Calculated properties

GaAl3As4 (Amm2), neutral As vacancy (next to 4 Al), 32-atom cell; DFT-PBEsol (remark: doubtful); total spin magnetic moment of the cell 0.444 μB; maximum site-projected spin moment 0.040 μB
ordered Ge1.5Si1.5N4 (R3), point defect C_N (next to 2 Ge and 1 Si), 1 in 16; WC; total spin magnetic moment of the cell 1 μB; maximum site-projected spin moment 0.234 μB
thallium tetrafluoroaluminate (I4/mcm), point defect Zn_Al, 1 in 4; mBJ; total spin magnetic moment of the cell 1 μB; maximum site-projected spin moment 0.127 μB
InGa2P3 (P63mc), point defect Va_P⁰ (next to 1 Ga and 3 In), 36-atom cell; r2SCAN+D3(BJ); total spin magnetic moment of the cell 0.997 μB; maximum site-projected spin moment 0.150 μB
Cd4MnTe5 (I-4), point defect Cd_Te⁰ (next to 4 Cd), 30-atom cell; DFT-PBE (remark: doubtful: the moment doesn't fit the electron count, so bands are partly filled on this k-mesh); total spin magnetic moment of the cell 13.25 μB; maximum site-projected spin moment 4.001 μB
ScBiAl2O6 (R3), point defect Va_Bi⁰, 40-atom cell; DFT (LDA) (remark: doubtful); total spin magnetic moment of the cell 0.000 μB; maximum site-projected spin moment 0.000 μB
YSc2InN4 (P4mm), point defect Hf_Sc (site 1 of 2), 1 in 8; DFT-PBEsol (remark: doubtful); total spin magnetic moment of the cell 0.332 μB; maximum site-projected spin moment 0.037 μB
Ga4AlPAs4 (P1), point defect Va_As⁰ (site 3 of 4), 30-atom cell; PW91 (remark: doubtful); total spin magnetic moment of the cell 0.000 μB; maximum site-projected spin moment 0.000 μB
calcite-type indium borate (R-3c), point defect Va_B⁰, 40-atom cell; DFT-r2SCAN; total spin magnetic moment of the cell 3 μB; maximum site-projected spin moment 0.878 μB
Mg4AsBr3Cl2 (P31m), Se substituting for Br, 1 in 9; LAK; total spin magnetic moment of the cell 1 μB; maximum site-projected spin moment 0.301 μB
Na2AgCuO4 (Pm), point defect Va_Ag⁰, under +0.5% of biaxial strain in the (100) plane (on the ordered crystal's own axes), 32-atom cell; DFT-PBE; total spin magnetic moment of the cell 2.931 μB; maximum site-projected spin moment 0.484 μB
SnSSe (P3m1), point defect Bi_Se, under -1.2% of biaxial strain in the (0001) plane, 1 in 9; PBE+D3(BJ) (remark: doubtful: the moment doesn't fit the electron count, so bands are partly filled on this k-mesh); total spin magnetic moment of the cell 0.539 μB; maximum site-projected spin moment 0.079 μB
KSbP2S7 (C2), point defect Sb_S⁰ (site 1 of 4), 33-atom cell; DFT-PBE; total spin magnetic moment of the cell 1.001 μB; maximum site-projected spin moment 0.300 μB
KRbAl2Ge2O8 (P3), point defect H_O (site 3 of 4), 4.17% H; DFT-PBE; total spin magnetic moment of the cell 1 μB; maximum site-projected spin moment 0.101 μB
β-germanium nitride, point defect Bi_Ge, 1 in 12; DFT-PBEsol (remark: doubtful); total spin magnetic moment of the cell 0.333 μB; maximum site-projected spin moment 0.060 μB
BiSbS3 (Cm), point defect Va_Sb⁰ (5-fold site), 30-atom cell; DFT (LDA) (remark: doubtful); total spin magnetic moment of the cell 0.426 μB; maximum site-projected spin moment 0.060 μB